Simulation summary

| crystal | symmetry | case | method | remark | result |
|---|---|---|---|---|---|
| In-Ga-O in the amorphous phase (In:Ga at. ratio 1:2) | - | In atom (bonded to 5 O; 2.87 Å from the defect) at interstitial H (charge +1; as a hydroxyl; nearest metals Ga at 2.5 Å, In at 2.6 Å, Ga at 2.6 Å, In at 2.7 Å and In at 2.9 Å) | r²SCAN | such values missed their lab check, which had only other elements; a learned potential made the glass | QCC C_Q for In-115 221 MHz; quadrupole asymmetry parameter η 0.52 |
| single Ge atom adsorbed on Cu(100) | - | - | r2SCAN+rVV10 | not checked against measurements | Ead, free-atom reference (negative for exothermic adsorption) -4.448 eV |
| Si(111), with one H on each top Si atom | - | etch step I2(g) → I (on a further Si) + I (on a further Si), with the surface's Si-Si parted, and Si-H formed (the first reaction of I2 near the Si-Si back bond of (*Si)3SiI), 1.15 nm² cell | RPBE//r2SCAN+rVV10 | r2SCAN+rVV10 missed its lab check on barriers; another bond may react more easily | Ea (from the adsorbed state) 1.50 eV; ETS (relative to separated reactants) 1.51 eV; backward activation energy Ea,b 0.26 eV; overall forward barrier (maximum energy rise between any two states in reaction order) 1.51 eV |
| amorphous HfO2 with 6.7 F atoms/nm² | - | surface Hf atom (bonded to 4 O and 2 F, and to N of the adsorbate; 3.3 Å below the adsorbate-free surface's top heavy atom) beside intact adsorbed N2H4, coverage 0.84 × 10¹⁴ cm⁻² | PBEsol ΔSCF on r2SCAN+rVV10 geometries | its lab check passed, but had no case like this; one small patch, and a learned potential made the glass; the surface is metastable, as it has a lower form; its calibration, in a metal, may not carry over; a bond of the surface opens; less sure for a transition metal in a compound | Hf 4f7/2 binding energy (referenced to the vacuum level of the adsorbate-free surface, calibrated to one measured line) 22.23 eV |
| In-Ga-Zn oxide (amorphous, 1:3:6 metal atomic ratio) | - | O atom (of a hydroxyl; neighbours Ga at 1.89 Å (which has 4 O), Zn at 2.14 Å (5 O), In at 2.27 Å (5 O); H at 1.005 and 2.28 Å; 1.0 Å from the defect) at two interstitial H from a split H2 (charge 0; as one H on metal and a hydroxyl; the metals nearest to either H are Zn at 1.7 Å, Zn at 1.8 Å, Ga at 2.3 Å, Zn at 2.5 Å and In at 2.7 Å) | HSE06 on r2SCAN geometries | such values missed their lab check; a learned potential made the glass; the sign means little, as η is near 1 | oxygen-17 quadrupolar coupling C_Q 3.97 MHz; quadrupole asymmetry parameter η 0.88 |
| bare iridium (111) substrate | - | gain peak (mostly the bend of CH bonded to two C and Ru) in the infrared difference spectrum (after less before, reacting groups only, field normal to the surface, 20 cm-1 line width) of the step Ru(EtCp)2 → C14H17Ru* + H* (Ru(EtCp)2 dissociates at a C-H bond of an ethyl's CH3), slab model with a cell area of 1.0 nm² | r2SCAN+rVV10 | such values missed their lab check in r2SCAN+rVV10; the product may have lower forms | harmonic vibrational wavenumber ν̃ 1248 cm^-1 |
| the reaction Al(N(CH3)2)Cl* → Al(N(CH3)2)* + Cl* on Al/Ru-terminated RuAl(110) | - | - | RPBE//rev-vdW-DF2 | this method puts whole depositions too far uphill | reaction energy relative to isolated adsorbed species, without coadsorbate interactions 0.10 eV |
| Re solute atom at a CSL interface of Mo(110) and Ti(0001) | - | solute on the most open Mo site, 1.05 nm² per solute atom, 15:14 surface-cell match, 0.4° rotation, Ti strain 1.4% and -0.6% | r²SCAN | not checked against measurements; an idealized interface, with no sites tried inside the Ti; the partner has distorted; a lower, rearranged form isn't counted; may depend strongly on the coverage | energy change on moving the solute from a substitutional site in bulk Mo to the segregation site -0.31 eV |
| In-Ga-Zn oxide (amorphous, 10:1:1 metal atomic ratio) | - | O atom (bonded to 2 In and 1 Zn; to 3 In and 1 Zn without the defect; 3.90 Å from the defect) at an O vacancy holding one H (charge +1; as H on metal; the missing O was bonded to 3 In and 1 Zn; nearest metals In at 2.2 Å, In at 2.3 Å, Zn at 2.7 Å, In at 2.7 Å and Zn at 3.6 Å) | LAK on r2SCAN geometries | such values missed their lab check; a learned potential made the glass | oxygen-17 quadrupolar coupling C_Q 3.53 MHz |
| N2H4 adsorbed on Mo(110) precovered with 1.1 PhMe per nm² | - | periodic surface cell of 1.75 square nanometres | rev-vdW-DF2 | - | minimum adsorbate–surface N–Mo distance 2.28 Å; intra-adsorbate N–H bond length 1.03 Å; d(N–N) in the adsorbate 1.47 Å |
| Mo2C | Pbcn | Hf migration by the vacancy mechanism, on Mo's site, paired with a vacancy of Mo, axes a < c < b | r²SCAN | - | net Bader charge of the Hf atom in the transition state 1.67 e; transition-state hafnium magnetic moment 0 Bohr magnetons; defect relaxation volume in the saddle-point configuration 1.7 Å^3; shortest Hf-C interatomic distance at the saddle point 2.17 Å |
| intermediate formed when AlF3 undergoes gas-phase ligand exchange with Ga(CH3)3 to yield Al(CH3)F2 and Ga(CH3)2F | - | spin singlet, original and newly formed bonds coexisting | ωB97X-D3(BJ) | - | gallium–fluorine distance for the bond that the reaction forms 2.03 Å; bond order (Mayer) of the Ga–F bond formed on going from reactants to products 0.35 |
| bixbyite In2O3 | Ia-3 | Mg on In's site next to Zn on In's site, charge -1, spin 1/2, on the In site with 6 O at a mean 2.18 Å and the In site with 6 O at a mean 2.19 Å, about C1 symmetry, nucleus: O with 4 In at 2.15 to 2.25 Å, 2.71 Å from the atom with the most spin | PBEsol on HSE06 geometries | this charge is never the stable one | ¹⁷O A_iso -4.36 MHz; anisotropic part b of the ¹⁷O hyperfine interaction (A∥ = a_iso + 2b) -15.0 MHz; ¹⁷O CQ -0.99 MHz; spin density integrated over the atom's Voronoi cell 0.091 electrons |
| the aqueous cleavage of the Si-Si bond of SiH2(SiH3)-SiH3 (a cluster model of silicon) by water | - | 2 further explicit waters, in pure water, direct path with no adduct | r2SCAN-D4/SMD//B3LYP-D4 | this method missed its lab check; the change with temperature is unreliable | lg(k/s⁻¹) per bond from Eyring theory in pure H2O at 80 °C -9.6; lg(k/s⁻¹) per bond from Eyring theory in pure H2O at 160 °C -6.9 |
| dissociation of adsorbed HCOOH into HCOO* and H* on Ru(0001) bearing 2.9 trimethylenemethane per nm² | - | 1.02 nm² cell, tmm: trimethylenemethane | harmonic transition-state theory on optB88-vdW//rev-vdW-DF2 | the same calculation in rev-vdW-DF2 missed its lab check on clean surfaces' barriers; the barrier may be too high, as the path starts above the reactants' lowest state | log10(kf/s⁻¹) at 200 °C 10.0; log10(kf/s⁻¹) at 300 °C 10.6; log10(kf/s⁻¹) at 400 °C 11.1; lg(k_rev/s⁻¹) at 300 °C, site-normalised, unit coverages 1.8 |
| In-Ga-O in the amorphous phase (In:Ga at. ratio 3:1) | - | O atom (bonded to 1 In and 2 Ga at 1.83 to 2.21 Å), non-defective cell, melt-quench realization 6 | r2SCAN with semicore states | such values missed their lab check; a learned potential made the glass | oxygen-17 quadrupolar coupling C_Q 5.93 MHz |
| amorphous In-Zn oxide (In:Zn = 2:1) | - | H atom (neighbours Zn at 1.91 Å (which has 4 O), In at 2.01 Å (6 O), Zn at 2.06 Å (4 O); nearest O at 2.59 and 2.62 Å) at interstitial H (charge -1; as H on metal; nearest metals Zn at 1.9 Å, In at 2.0 Å, Zn at 2.1 Å, Zn at 2.8 Å and In at 3.3 Å) | LAK on r2SCAN geometries | such values missed their lab check, which had only other elements; a learned potential made the glass; usually not the lowest form at this charge | ²H quadrupole coupling constant C_Q 0.020 MHz; quadrupole asymmetry parameter η 0.68 |
| reaction Rh(C2H4)2(acac)* → Rh(CH3C(O)CHC(CH2)O)(C2H4)2* + H* on Rh(100) | - | acac: acetylacetonate | rev-vdW-DF2 | this method puts whole depositions too far uphill | reaction energy relative to isolated adsorbed species, without coadsorbate interactions -0.50 eV |
| TS1 for Si–N bond cleavage in Si(NH2)2(OH)–NHSiH3 (silicon nitride cluster model) by HF2⁻ in water | - | 1 further explicit water, etchant at 1 mol/L, associative path; at this point: Si-F forms | B3LYP-D4/C-PCM | - | length of the Si–N bond to the leaving group 1.727 Å; absolute value of the imaginary frequency 152 cm^-1; Si-F distance (forming bond) 2.395 Å; angle between the forming bond and the leaving-group bond 174 ° |
| gas-phase ligand-exchange reaction TiH3Br + SiH4 → TiH4 + SiH3Br | - | - | PW6B95-D3(BJ)//ωB97X-D3(BJ) | not checked against measurements | enthalpy of reaction at 298 K 130.6 kJ/mol |
| clean (100) surface of germanium with p(2×2) ordering of buckled dimers | - | surface Ge atom (bonded to 4 Ge, and to Zr of the adsorbate; 1.7 Å below the adsorbate-free surface's top heavy atom) beside the adsorbed product of the step Zr(NMe2)4 → Zr(NMe2)3* + NMe2*, coverage 0.78 × 10¹⁴ cm⁻² | r2SCAN on r2SCAN+rVV10 geometries | the product may have lower forms | Bader effective charge of germanium in the ground state -0.22 e; Bader charge of Ge with the core hole (hole charge included) -0.53 e |
| regular Sn-O bond near the interface of amorphous SiO2 on rutile SnO2(101) | - | 0.8 Å into the rutile SnO2 from interface 1, total charge 0, reaction: Sn-O + H2 → Sn-H + H-O | r²SCAN | one path at one site in one model; the bonds that change differ from those named; not checked against measurements | Ea (forward) 0.68 eV; energy of the transition state relative to the final state 1.54 eV; energy difference between final and initial states, E_f − Ei -0.86 eV |
| aqueous-phase rupture of the W–N linkage in WO2(OH)-NHWO2OH, a molecular model of surface-oxidised tungsten nitride, by H2O2 whose O–O bond stays unbroken | - | plus 3 explicit H2O, etchant conc. 1 M, route beginning with attachment of the incoming group to the metal | ωB97M-V/C-PCM//B3LYP-D4 | this method missed its lab check; the change with temperature is unreliable; the metal has fewer neighbors than in many solids, so may react far more easily than its film; the metal may hold too few waters; ωB97M-V's barriers on metals are below measured ones; forms with a further bridge, which can be much lower, were left out | common logarithm of the transition-state theory (TST) rate per bond per second in 1 molar etchant at 80 °C 7.6 |
| aqueous [Cu(C6H5N3)2(H2O)4]²⁺ | - | octahedral, doublet, ligand bound by 2 ring N, protonated at ring N ×2; ligand, in any protonation state: benzotriazole | ωB97M-V/SMD//B3LYP-D4 with no outer waters | - | Cu–ligand Wiberg bond order (ring N donor) 0.24; smallest Cu–O(water) Wiberg bond index (WBI) 0.06; highest Wiberg bond index (WBI) between Cu and a coordinated water molecule 0.16 |